DFT results

r²SCAN run on CaCo₄As₂ (space group P4₂/mnm) finished: plasma frequency = 3.04 eV, rms Fermi velocity = 2.73 ×10⁵ m/s, resistivity times mean free path = 17.3 ×10⁻¹⁶ Ω m², lowest plasma frequency = 2.51 eV, highest plasma frequency = 3.89 eV, resistivity times mean free path along best axis = 12.5 ×10⁻¹⁶ Ω m²
r²SCAN run on Sc₄AuAl₃ (space group P4/mmm) finished: shear modulus = 39.4 GPa, Young's modulus = 103 GPa, Poisson ratio = 0.30, density = 4.92 g/cm³, hydrostatic bulk modulus = 88.0 GPa, universal anisotropy index = 4.8
r²SCAN run on Sc₂HfRh₉ (space group P4/mmm) finished: interband ε2 (0.5 eV) = 29, interband ε2 (0.75 eV) = 45, interband ε2 (1 eV) = 70, interband ε2 (1.25 eV) = 68, interband ε2 (1.5 eV) = 52, interband ε2 (2 eV) = 21
r2SCAN shifted to the HSE06 gap + SOC run on YbHCl (space group P4/nmm) finished: refractive index at long wavelengths = 2.25, electronic permittivity = 5.08, refractive index at 589 nm = 2.58, birefringence at long wavelengths = 0.129, birefringence at 589 nm = 0.340, onset of direct absorption at 1 per μm = 2.27 eV
r²SCAN run on La₃Mg₂Pd₄ (space group C2/m) finished: volume = 23.6 Å³/atom
r²SCAN run on LiPdIn2 (space group Fm-3m) finished: bulk modulus = 81 GPa
r2SCAN+rVV10 shifted to the HSE06 gap run on CdSb₂H₄F₁₆ (space group P1̄) finished: onset of direct absorption at 1 per μm = 7.38 eV, calculated onset above band gap = 0.39 eV, onset of direct absorption at 10 per μm = 7.87 eV, direct absorption at 589 nm = 0.00 per μm, efficiency of an ideal solar cell 0.5 μm thick by direct absorption = 0.0 %
r²SCAN run on Ca₂AgAu₄Zn₃ (space group P4̄m2) finished: formation energy = -0.48 eV/atom
HSE06 run on In₃TeCl₇ (space group Cm) finished: calculated band gap = 3.05 eV
r2SCAN + SOC run on CsMgMoCl₆ (space group P312) finished: orbital moments (spins along c, Mo) = -0.055 μB, orbital moments (spins along [1 −1 0], Mo) = -0.056 μB
r²SCAN run on Sr₂Ag₂Al (space group C2/m) finished: states at the Fermi level = 0.61 per eV per atom
r²SCAN run on CuAl (space group P2₁2₁2₁) finished: mean Bader charge (Cu) = -1.21 e, mean Bader charge (Al) = 1.21 e
r2SCAN shifted to the HSE06 gap run on SrPO₃F (space group P2₁/c) finished: refractive index at long wavelengths = 1.58, electronic permittivity = 2.51, refractive index at 589 nm = 1.59, birefringence at long wavelengths = 0.041, birefringence at 589 nm = 0.043, Abbe number = 84
r²SCAN run on Pd₃Ag₂Au₄ (space group C2/m) finished: volume = 16.5 Å³/atom
r²SCAN run on ZnPtF6 (space group R-3) finished: electron mass (in the ab plane) = 3.6 m_e, electron mass (along c) = 1.8 m_e
r²SCAN run on NdB₄ (space group P4/mbm) finished: mean interband ε2 from 800 to 2500 nm = 31